formula & case & functional & remark & log10 uptake-rate ratio, Mo(110) vs. F-terminated Si3N4, at 150 °C & log10 uptake-rate ratio, Mo(110) vs. F-terminated Si3N4, at 250 °C & log10 uptake-rate ratio, Mo(110) vs. F-terminated Si3N4, at 350 °C \\
\hline
uncovered Mo(110) versus amorphous Si3N4 with surface densities of 4.3 F and 4.3 NH per nm² & initial uptake of bis(ethylbenzene)molybdenum with no inhibitor, precursor at 10 Pa & transition-state theory on optB88-vdW//r²SCAN+rVV10 (no better than guessing on published processes) & r2SCAN+rVV10 missed its lab check on sticking probabilities; first steps on ideal surfaces, not a film's selectivity; one patch of a glass that a learned potential made; the slab has a lower form; this approach missed its lab check on selectivity; uptake on Mo(110) may be too high; uptake on fluorinated Si3N4 is rough & 18.1 & 15.9 & 14.5 \\